- AgCu4In (F-43m), neutral Cu vacancy, 24-atom cell, from the pure elements: HSE (remark: doubtful: it includes the strain energy of another functional's geometry) energy of formation 0.67 eV
- La2Pd5Pt (Pbam), neutral La antisite on the Pd site (site 1 of 3), 32-atom host supercell, chemical potentials taken from the elemental phases: HSE (remark: doubtful: it includes the strain energy of another functional's geometry) energy of formation 1.83 eV
- Al4AsSb3 (I-42m), neutral Sb vacancy (site 2 of 3), 32-atom cell, from the pure elements: r²SCAN energy of formation 3.91 eV
- Al3CuRu2 (P4/nmm), neutral interstitial B, 24-atom host supercell, chemical potentials taken from the elemental phases: r2SCAN+SOC (remark: doubtful: it includes the strain energy of another functional's geometry) energy of formation 3.23 eV
- Cu4RhTa (F-43m), neutral Cu antisite on the Ta site, 24-atom host supercell, chemical potentials taken from the elemental phases: r²SCAN energy of formation 1.92 eV
- CdCsF5K2 (Immm), neutral native K interstitial, 36-atom host supercell, chemical potentials taken from the elemental phases: HSE (remark: doubtful: it includes the strain energy of another functional's geometry) energy of formation 1.75 eV
- FrPo2Y (P63/mmc), neutral interstitial H, 32-atom host supercell, chemical potentials taken from the elemental phases: mBEEF (remark: doubtful: it includes the strain energy of another functional's geometry) energy of formation 1.50 eV
- B2CoMn (Pmc21), neutral Mn vacancy defect, 32-atom host supercell, chemical potentials taken from the elemental phases: GGA-PBEsol energy of formation 2.19 eV
- Y2ScGaN (P4/mmm), neutral Ga-on-N antisite, 30-atom cell, from the pure elements: HSE (remark: doubtful: it includes the strain energy of another functional's geometry) energy of formation 6.90 eV
- Hg5ZnTe6 (P3m1), neutral Hg vacancy (site 5 of 5), 48-atom cell, from the pure elements: r²SCAN energy of formation 1.57 eV
- Sc2Au3In (P-3m1), neutral Sc-on-In antisite, 36-atom cell, from the pure elements: r²SCAN energy of formation -0.70 eV
- B8ScV3 (P6/mmm), neutral B vacancy defect (site 2 of 2), 48-atom host supercell, chemical potentials taken from the elemental phases: GGA-PBEsol energy of formation 1.28 eV
- SnTe4Y5 (I4/m), neutral interstitial H, 30-atom host supercell, chemical potentials taken from the elemental phases: GGA-PBEsol energy of formation 0.20 eV
- LaCu2Sb2S2O4 (I4/mmm), neutral Cu vacancy, 44-atom cell, from the pure elements: DFT-LDA (remark: doubtful: it includes the strain energy of another functional's geometry) energy of formation 1.17 eV
- Al3As7Ga2In2 (Cm), neutral Ga antisite on the Al site (site 3 of 3), 56-atom host supercell, chemical potentials taken from the elemental phases: GGA-PBEsol energy of formation 0.27 eV
- CuHg2InSe4 (Cm), neutral In vacancy defect, 32-atom host supercell, chemical potentials taken from the elemental phases: HSE (remark: doubtful: it includes the strain energy of another functional's geometry) energy of formation 3.88 eV
- GeHfO4 (P21212), neutral Hf vacancy defect, 24-atom host supercell, chemical potentials taken from the elemental phases: MACE-MPA-0+D3(BJ) (machine-learned potential) energy of formation 16.17 eV
- Ca3N (P63/mcm), neutral N vacancy defect, supercell size: 24 atoms, chemical potential limit: Ca-rich: r2SCAN+D3(BJ)-ATM (remark: doubtful: it includes the strain energy of another functional's geometry) energy of formation 0.12 eV
- GeSi (R3m), neutral Si vacancy defect (site 8 of 8), supercell size: 48 atoms, chemical potential limit: Si-rich: HSE (remark: doubtful: it includes the strain energy of another functional's geometry) energy of formation 3.28 eV
- GeSi6Sn (P3m1), neutral native Ge interstitial, 32-atom host supercell, chemical potentials taken from the elemental phases: r²SCAN energy of formation 3.73 eV
- SrPd6Sb4 (P-6m2), neutral Pd vacancy (11-fold site), 33-atom cell, from the pure elements: HSE (remark: doubtful: it includes the strain energy of another functional's geometry) energy of formation 1.44 eV
- Cd3S4Zn (Pm), neutral S vacancy defect (site 3 of 8), 32-atom host supercell, chemical potentials taken from the elemental phases: GGA-PBEsol energy of formation 2.85 eV
- Pt8Te (I4/mmm), neutral Pt vacancy defect (next to 10 Pt and 2 Te), supercell size: 27 atoms, chemical potential limit: Pt-rich: PET-OMat-S (machine-learned potential) energy of formation 0.16 eV
- Ba2LaNbO6 (P21/c), neutral Nb antisite on the La site, 40-atom host supercell, chemical potentials taken from the elemental phases: r²SCAN energy of formation 3.10 eV
- Au3Cu5Sn8 (P-3m1), neutral Sn vacancy (site 4 of 4), 48-atom cell, from the pure elements: DFT-LDA (remark: doubtful: it includes the strain energy of another functional's geometry) energy of formation 2.09 eV
- GeMg2PtSr (I4mm), neutral Sr vacancy defect, 25-atom host supercell, chemical potentials taken from the elemental phases: GGA-PBEsol energy of formation 3.50 eV
- pseudo-hollandite Cr5S8Tl, neutral Cr vacancy defect (site 1 of 3), 28-atom host supercell, chemical potentials taken from the elemental phases: GGA-PBEsol (remark: not the ground state; doubtful: it relaxed to a cell whose proportions differ from the given one's by over 8%) energy of formation 2.42 eV
- O6Sr2TaZr (P-1), neutral O vacancy defect (site 3 of 3), 30-atom host supercell, chemical potentials taken from the elemental phases: SevenNet-l3i5 (machine-learned potential) energy of formation 5.71 eV
- Ba6Ga5O (R-3c), neutral Ba vacancy defect, 24-atom host supercell, chemical potentials taken from the elemental phases: rev-vdW-DF2 energy of formation 1.33 eV
- AuNb2Ti5 (I4/mmm), neutral Ti vacancy defect (next to 8 Ti), 32-atom host supercell, chemical potentials taken from the elemental phases: HSE (remark: doubtful: it includes the strain energy of another functional's geometry) energy of formation 1.42 eV
- MoFeIr6 (P4/mmm), neutral Fe vacancy, 32-atom cell, from the pure elements: GGA-PBEsol (remark: not the ground state) energy of formation 1.92 eV
- BaO8Ta5 (P4/m), neutral Ta vacancy defect (4-fold site), 28-atom host supercell, chemical potentials taken from the elemental phases: r²SCAN energy of formation 4.16 eV